1. CdHfMg₂ in P4/mmm, no. 123: BEEF-vdW cell volume per atom 21.4 Å3/atom